When a neutral H monovacancy (site 2 of 2) in orthorhombic KGeH3 [Pmn2_1] (40-site supercell, all Δμ = 0 relative to the elemental phases) is calculated with GGA-PBEsol, the energy of formation is 1.0 eV. When K substituting for Cs in CsCl2 [I4/mmm] (1 in 10) is calculated with B1WC, the calculated largest gap near EF is 4.116 eV and the calculated E_LUMO − E_HOMO is 4.116 eV. When a vanadium substitutional on Pt in rhombohedral PtSSe [R-3m] (1 out of 8) is calculated with B3PW91 (remark: doubtful: the moment doesn't fit the electron count, so bands are partly filled on this k-mesh), the calculated largest gap near EF is 0.483 eV, the calculated E_LUMO − E_HOMO is 0.000 eV, the net spin magnetic moment per cell is 1.25 Bohr magnetons and the maximum spin magnetic moment on a single atom is 1.489 Bohr magnetons. We ran r2SCAN+SOC on a neutral Te monovacancy (next to 3 Cd and 1 Zn) in orthorhombic Cd3ZnSTe3 [Amm2] (32-site supercell, all Δμ = 0 relative to the elemental phases) (remark: doubtful: it includes the strain energy of another functional's geometry) and found that its energy of formation is 1.9 eV.